First-principles data

DD-PBE0 run on nitrogen incorporated in place of oxygen in an amorphous In-Zn-O network (In-to-Zn ratio of 5 to 1), at an O site with original Zn–O bonds of 1.97 and 2.01 Å and In–O bonds of 2.16 and 2.18 Å, EF at the CBM, referenced to ½N2 and ½O2 (remark: a learned potential made the glass; not checked against measurements, and a related check on crystals missed; a single hole may be bound too weakly; one site in one model) finished: charged-state formation energy (q = 0) = 4.94 eV
DFT-LDA run on polar Pca2₁ Hf0.5Zr0.5O2 with cation-site Ta and anion-site N fractions of 6.25% and 3.12% respectively, 0 GPa, one Hf15Zr15Ta2O62N2 quasirandom supercell, spatially uniform +P to −P switching, tetragonal pathway (remark: the same calculation in r2SCAN+rVV10 missed its lab check; real films switch at far lower fields) finished: Ec (intrinsic, max. path slope, forward) = 14.2 MV/cm, theoretical intrinsic coercivity from the steepest slope of the polarization-reversal path, backward = 14.9 MV/cm
CCSD(T)//ωB97X-D3(BJ) run on the gas-phase dissociative electron attachment e⁻ + GeH2(NH3) → GeH(NH3) + H⁻ (remark: not checked against measurements) finished: thermochemical threshold Eth(0 K) = 2.31 eV
r2SCAN + transition-state theory with r2SCAN vibrations run on ZrSi2 (space group Cmcm), 0.2 at% Si above stoichiometry (remark: this method missed its lab check on diffusion in compounds; a lower path may exist) finished: Ea of the formula-unit net-transport diffusivity (not tracer) at 300 °C, ∥ a = 2.90 eV, log10 Da of whole formula units (Da in cm²/s, net transport along a, not tracer) at 100 °C = -44.6, log10 Da of whole formula units (Da in cm²/s, net transport along a, not tracer) at 300 °C = -31.0, log10 Da of whole formula units (Da in cm²/s, net transport along a, not tracer) at 400 °C = -27.2, pre-exponential factor of the net-transport (non-tracer) diffusion coefficient of whole formula units along the a axis = 3e-06 cm²/s, activation volume for net-transport (non-tracer) diffusion of whole formula units along the a axis = -0.10 atomic volumes
B2GP-PLYP-D3(BJ)//ωB97X-D3(BJ) run on gas-phase dissociative electron attachment e⁻ + cyclohexanone → C6H9O (SMILES O=C1[CH]CCCC1) + H⁻ (remark: not checked against measurements) finished: thermochemical threshold Eth(0 K) = 3.30 eV
scalar-relativistic r2SCAN run on an isolated pair of neutral Na and Ge atoms, lowest electronic state found, head-on collision, by centre-of-mass energy (remark: not checked against measurements) finished: closest-approach distance at 1000 eV = 0.4434 Å, closest-approach distance at 3000 eV = 0.2922 Å
rev-vdW-DF2 run on P_Nb in Nb(110) (site depth 2.2 Å) (remark: this method missed its lab check on pure metals) finished: energy change on replacing one niobium atom with phosphorus drawn from gaseous PH3 less 3/2 H2, the removed atom going to solid niobium = -1.04 eV, energy change on moving the impurity to this site from an equivalent site 4.6 Å below the surface = 0.49 eV
r2SCAN meta-GGA run on noncentrosymmetric orthorhombic Pca2₁ polymorph of ZrO2, film orientation (111), +2% biaxial strain, lowest unconstrained path located for switching 32 formula units (remark: not checked against measurements) finished: ferroelectric switching energy barrier = 24.4 meV per formula unit
HSE06 on r2SCAN geometries run on non-crystalline InGaZnO4 formed by cooling at 3 kelvin per picosecond, O atom (bonded to 1 In, 1 Ga and 1 Zn at 1.84 to 2.12 Å), melt-quench model no. 7, without defects (remark: such values missed their lab check; a learned potential made the glass; the sign means little, as η is near 1) finished: oxygen-17 quadrupolar coupling C_Q = -3.74 MHz
r2SCAN meta-GGA run on ordered Sc0.125Al0.875N (space group Cm), Zr at the Al position (Zr_Al), ordered compound, not a random alloy, Wyckoff site 2a, 4 × N at d_avg = 1.91 Å (remark: this charge state isn't settled) finished: dNN(Zr–N) at q = -1 = 2.06 Å, Zr dopant offset from the lattice site at q = -1 = 0.19 Å
CCSD(T)//ωB97X-D3(BJ) run on the gas-phase dissociative ionization e⁻ + SbH2F → SbHF⁺ + H + 2 e⁻ (remark: not checked against measurements) finished: thermochemical threshold Eth(0 K) = 11.36 eV
r2SCAN+rVV10 run on WCl5 adsorbed on Ru(0001), with a full layer of H in fcc hollows, coverage 0.99 per nm², intact finished: slab deformation energy = 0.01 eV, adsorbate distortion energy = 0.01 eV, E_int between the deformed adsorbate and surface = -0.63 eV, ΔEc,nl on adsorption (nonlocal dispersion term) = -0.45 eV, change in zero-point energy upon adsorption = 0.01 eV, highest harmonic ν̃ of the adsorbate = 418 1/cm
rev-vdW-DF2 run on SiH adlayer on the Sc/Si-terminated ScSi(010) surface (c < a < b), slab area 1.16 × 10⁻¹⁴ cm² per cell finished: Φ at 6.9 adsorbates per nm² = 4.59 eV, average Bader charge per adsorbate at a coverage of 6.9 nm⁻² = -0.39 e, Φ at 8.6 adsorbates per nm² = 4.68 eV, average Bader charge per adsorbate at a coverage of 8.6 nm⁻² = -0.35 e, Φ at 10.3 adsorbates per nm² = 4.75 eV, average Bader charge per adsorbate at a coverage of 10.3 nm⁻² = -0.33 e
LAK ΔSCF on r2SCAN geometries run on non-crystalline In–Ga–Zn oxide with [In]:[Ga]:[Zn] = 1:3:6, Ga atom (with a share of the trapped electrons; neighbours O at 1.84, 1.93 and 1.95 Å; nearest metal Zn at 2.34 Å; 1.53 Å from the defect) at an O vacancy (charge 0; the missing O was bonded to 1 Ga and 2 Zn; nearest metals Ga at 1.5 Å, Zn at 1.6 Å, Zn at 2.6 Å, Ga at 2.9 Å and Zn at 3.7 Å) (remark: not checked against measurements; a learned potential made the glass; includes a lasting rearrangement of the glass) finished: Ga 2p XPS binding energy shift vs. the mean over Ga atoms in the defect-free film = -0.97 eV
rev-vdW-DF2//r2SCAN+rVV10 run on amorphous TiO2 with 4.1 OH per nm², TiCl4 adsorbed on a full inhibitor layer of aniline (bound by aniline + OH* → C6H6N* + H2O; 2.7 per nm²), less one molecule per cell,, 1.46 nm² cell (remark: not checked against measurements; one patch of a glass that a learned potential made) finished: molecular adsorption energy (negative if bound) = -1.63 eV
B2GP-PLYP-D3(BJ)//ωB97X-D3(BJ) run on the gas-phase dissociative electron attachment e⁻ + Mo(NtBu)(NH2) → Mo(NH2) + NtBu⁻ (remark: not checked against measurements; a structure keeps a stray imaginary mode) finished: thermochemical threshold Eth(0 K) = 4.77 eV
PBEsol on r2SCAN geometries run on interstitial Cu in amorphous ZrO2, +2 charge state, Fermi level at the middle of the gap, averaged over supercells using the most stable site in each (remark: not checked against measurements; a learned potential made the glass) finished: dissolution energy relative to bulk Cu = 0.96 eV, insertion energy relative to an isolated Cu atom = -3.11 eV
r2SCAN meta-GGA run on Rh on Ta's site in amorphous TaN, mean over sites (remark: not checked against measurements; a learned potential made the glass; sites were chosen for an easy hop of the host's atom) finished: hopping barrier to a neighbouring vacant Ta site = 0.32 eV
r2SCAN meta-GGA run on monoclinic HfO2 (space group P21/c), C on O's site next to S on O's site, charge -2, on the O site with 4 Hf at 2.14 to 2.25 Å and the O site with 3 Hf at 2.04 to 2.14 Å, atom: Hf with 1 C at 2.09 Å, 5 O at 2.12 to 2.27 Å and 1 S at 2.39 Å, 2.1 Å from the defect finished: QTAIM atomic charge of Hf in the ground state = 2.39 e, shift in the QTAIM atomic charge of Hf from its value in the defect-free crystal = -0.26 e
DLPNO-CCSD(T)/CBS//B3LYP-D4 plus ωB97M-V/SMD solvation run on F⁻-mediated splitting of SiF3-OSiH3 (SiO2 model cluster) at its Si–O bond under aqueous conditions, microsolvated by 3 extra waters, 1 mol/L etchant, associative route (remark: this method missed its lab check; the change with temperature is unreliable; rough, as its top isn't a saddle) finished: log10 of the reaction rate per bond in 1/s from the Eyring equation at 80 °C with 1 M etchant = 3.5
RPBE ΔSCF on r2SCAN+rVV10 geometries run on bare NiSi(010), in the setting Pnma, whose b is the shortest axis, W atom (in Cl4W; bonded to 4 Cl, and to Si and 2 Ni of the surface) of reacted WCl6 (split into Cl4W (on Ni and Si) and 2 × Cl (on Si)), coverage 0.89 per nm² (remark: its lab check passed, but had no case like this; the thin slab distorts; the surface is metastable, as it has a lower form; its calibration, in a metal, may not carry over; other products may be lower; less sure for a transition metal in a compound) finished: W 4f7/2 binding energy (referenced to the Fermi level, calibrated to one measured line) = 32.21 eV
r2SCAN+rVV10 run on Sc-doped wurtzite GaN with Sc on 50% of cation sites, single-domain, fully relaxed Ga24Sc24N48 supercell, one special quasi-random structure (remark: not checked against measurements) finished: elastic stiffness C11 = 266 GPa, elastic stiffness C12 = 151 GPa, elastic stiffness C13 = 131 GPa, elastic stiffness C33 = 150 GPa, elastic stiffness C44 = 83 GPa
ωB97M-V/SMD//B3LYP-D4 run on third intermediate in the aqueous cleavage of the Si-N bond of Si(NH2)2(OH)-NHSiH3 (a cluster model of silicon nitride) by H2F3⁻, 3 further explicit waters, etchant at 1 mol/L, associative path; at this point: adduct finished: Wiberg bond index (WBI) for the Si-N bond to the departing group = 0.66, net atomic charge of the silicon centre from intrinsic atomic orbitals = 1.83 e, net atomic charge of the leaving N from IAO population analysis = -1.19 e
HSE06 ΔSCF on r2SCAN+rVV10 geometries run on α-cristobalite SiO2(101) slab with single (Q3) silanols at a coverage of 4.9 nm⁻², C atom (in C3H7AlO; bonded to 3 H and C; one of 2 alike) of the adsorbed product of the step O-AlMe(OiPr)* + H → O-Al(OiPr)* + CH4 (earlier: AlMe2(OiPr) monomer binds at O-H and loses Me as CH4), coverage = 0.61/nm2 (remark: its lab check passed, but had no case like this; the product may have lower forms) finished: C 1s binding energy (referenced to the vacuum level of the adsorbate-free surface, calibrated to one measured line) = 289.95 eV
PBEsol on HSE06 geometries run on sapphire (Al2O3), H–C complex (H_i–C_Al), charge -1, spin 1/2, about C1 symmetry, nucleus: Al with 6 O at 1.84 to 2.13 Å, 3.08 Å from the atom with the most spin (remark: this charge is never the stable one; the isotropic part lacks core polarization) finished: ²⁷Al isotropic hyperfine coupling constant = 15.5 MHz, ²⁷Al anisotropic hyperfine constant b (A∥ = a + 2b) = 1.59 MHz
PBE0-D3(BJ) run on the gas-phase reaction MoO(NMe2)4 → MoO(NMe2)3 + NMe2 finished: initial-state Mo-N bond length for the ligand that is lost = 2.020 Å, Σ(Wiberg-Mayer bond orders) to the leaving ligand = 0.81, relaxed force constant of the bond that breaks = 265 N/m, Bader fragment charge of the leaving ligand before dissociation = -0.42 e, electronic bond dissociation energy without fragment relaxation = 263 kJ/mol
a collision-limit estimate on CCSD(T)//PBE0-D3(BJ) run on the gas-phase reaction YCp2(OH) → YCp2 + OH (remark: not checked against measurements; the program warned about an electronic state) finished: log₁₀ of the upper-bound high-pressure-limit rate coefficient in s⁻¹ at 200 °C = -41.3, log₁₀ of the upper-bound high-pressure-limit rate coefficient in s⁻¹ at 300 °C = -31.2, log₁₀ of the upper-bound high-pressure-limit rate coefficient in s⁻¹ at 400 °C = -24.0
r2SCAN+rVV10 run on single-layer GeSe with the SnS-type structure, in a form with no polar shift, on its own relaxed lattice (remark: not checked against measurements; the gap closes away from the polar form, so it's sensitive to the k-mesh) finished: relative energy (polar phase set to zero) = 137.01 meV per 4-atom cell
optB88-vdW//rev-vdW-DF2 run on reaction Al(iPr-amd)(CH3)* → Al(iPr-amd)* + CH3* on Al/Ni-terminated NiAl(110), iPr-amd: N,N'-diisopropylacetamidinate (remark: the same calculation in rev-vdW-DF2 missed its lab check) finished: ETS − EIS, with the adsorbed reactant as initial state = 0.80 eV
DFT-LDA run on wurtzite ZnO alloyed with Li and In at 25% and 25% of the cation sites, respectively, relaxed lattice parameters and positions (zero stress), one Zn24Li12In12O48 SQS, no configurational averaging (remark: not checked against measurements; the gap is narrow, which makes responses unsure) finished: open-circuit longitudinal sound velocity along the c axis = 4.89 km/s
ωB97X-D3(BJ) run on gas-phase reaction MoOF4 + SiH(OSiH3)3 → Mo(Si(OSiH3)3)(OH)F4, second reactant: a molecular model of a hydride; surface modeled: silica (remark: a species has a lower, rearranged form) finished: H···Si separation in the product after cleavage of this bond = 2.93 Å, Mayer bond order of the broken H-Si bond in the product = 0.00, r_Mo–Si (new bond, product geometry) = 2.52 Å, Mayer bond order (MBO) of the newly formed Mo–Si bond in the product = 0.78, r_H–O (new bond, product geometry) = 0.97 Å, Mayer bond order (MBO) of the newly formed H–O bond in the product = 0.93
LAK on r2SCAN geometries run on non-crystalline In–Ga–Zn oxide with [In]:[Ga]:[Zn] = 3:1:2, O atom (bonded to 1 In, 1 Ga and 1 Zn; 2.72 Å from the defect) at an O vacancy holding one H (charge -1; as H on metal; the missing O was bonded to 3 In and 1 Zn; nearest metals In at 1.7 Å, In at 2.1 Å, In at 2.5 Å, In at 2.7 Å and Zn at 3.7 Å) (remark: such values missed their lab check; a learned potential made the glass; it may ionize in a larger cell; metals trap two of the electrons, and in HSE06 such forms are almost never as stable as charge +1) finished: oxygen-17 quadrupolar coupling C_Q = 5.17 MHz